First-principles data

[PBEsol+DMFT] Zr3Co3Zn2Hg in Ama2, Pm order with 67% unlike pairs: calculated band gap = 0.00 eV
[WC] C1 Si1 Sn2 in R3m, no. 160 (remark: doubtful): density of states within about 0.2 eV of the Fermi level = 0.343 states/eV per atom
[MS-PBEl] Pd1 Pt5 Ta4 in P4/mmm, no. 123, +3% [100] uniaxial strain: density of states within about 0.2 eV of the Fermi level = 0.696 states/eV per atom
[SCAN] ordered Mg₀.₅Cd₀.₅Se in Amm2, no. 38, biaxial ε_∥ = +0.5%, (100) plane: calculated band gap = 1.79 eV
[PET-OMat-S (machine-learned potential)] Sr2CrTaO6 in P4/mbm (remark: not the ground state): shear modulus (Hill average) = 95.56 GPa, Young's modulus (Hill average) = 235.8 GPa, highest zone-centre vibration of the computed cell = 858.2 cm⁻¹, energy relative to the I4/m order = 33.20 meV/atom, Poisson's ratio (Hill average) = 0.234, longitudinal speed of sound in a polycrystal = 6.467 km/s
[optB88-vdW] Ca1 Se1 in P6₃/mmc, no. 194: shear modulus (Hill average) = 33.06 GPa, Young's modulus (Hill average) = 81.23 GPa, elastic constant C11 = 90.06 GPa, elastic constant C12 = 33.17 GPa, elastic constant C13 = 21.78 GPa
[HSE06] I6 In1 Pb1 Sc1 in P312, no. 149: mean electron mass = 2.28 m_e
[optPBE-vdW] Br2 Cl2 Mg1 Rb2 in I4/mmm, no. 139: bulk modulus = 22 GPa
[HSE06] As2 Ca3 Lu3 P1 S3 in Cm, no. 8: calculated smallest direct gap = 1.917 eV, hole mass (harmonic mean over directions) = 0.352 m_e
[PET-OMat-S (machine-learned potential)] Ga6 Mg1 Sc1 in P4/mmm, no. 123: energy of formation = -0.26 eV/atom
[HSEsol] half-Heusler YNiBi, biaxial ε_∥ = -2%, (001) plane (remark: doubtful: the run may have ended in a false, metastable or unconverged electronic or spin state): calculated smallest direct gap = 1.201 eV
[PBEsol] CsHTe in P21/m: hole mass (harmonic mean over directions) = 0.660 m_e
[r²SCAN] Ni1 O3 Zr1 in R3̄, no. 148: net moment = 0.40 μB/atom
[r²SCAN] Al2 Ni1 Pt2 Ru3 in P4/mmm, no. 123, +3.6% [001]/[110] shear strain: mean distance to the nearest neighbour = 2.552 Å, shortest distance from Ru to its first shell of neighbours = 2.524 Å, longest distance from Ru to its first shell of neighbours = 2.790 Å
[HSE06] Ga1 In1 Ni1 O6 Sc1 in R3, no. 146: calculated band gap = 0.00 eV
[r²SCAN] Ca1 Ir1 Mg2 in Cmcm, no. 63: volume = 22.0 Å³/atom
[PBEsol] Li1 Nb1 Se3 in R3̄, no. 148: calculated band gap = 0.26 eV
[PET-MAD-S 1.6 (machine-learned potential)] Ba1 Ni1 O3 in P6₃mc, no. 186, under biaxial strain of +2.25% in the (0001) plane, other dimensions fixed (remark: doubtful): energy relative to the unstrained cell = 8.810 meV/atom, mean in-plane stress, positive in tension = 4.477 GPa
[EAM (force field)] Ag7 Pt3 in C2/m, no. 12, biaxial ε_∥ = +1.5%, (001) plane: volume = 16.0 Å³/atom
[MACE-MPA-0 (machine-learned potential)] Ba2Pd2Ag in C2/c: energy of formation = -0.47 eV/atom
[HSE06] Co1 Ni2 Ru1 Si8 in R3̄m, no. 166, 9 GPa: calculated band gap = 0.00 eV
[BEEF-vdW] C3 Hf4 O1 in R3̄m, no. 166: calculated band gap = 0.00 eV
[PBEsol] α-Sr₂CrO₄ in I4/mmm, no. 139: density of states within about 0.2 eV of the Fermi level = 0.387 states/eV per atom, spin polarisation near the Fermi level = 90.52 %, largest spin moment on one atom = 1.776 μB
[r²SCAN] Au3 Ni1 Pt3 Sn1 in Amm2, no. 38, fixed Pd₃Pt₃NiSn cell: density of states within about 0.2 eV of the Fermi level = 0.570 states/eV per atom, spin polarisation near the Fermi level = -57.43 %, largest spin moment on one atom = 0.657 μB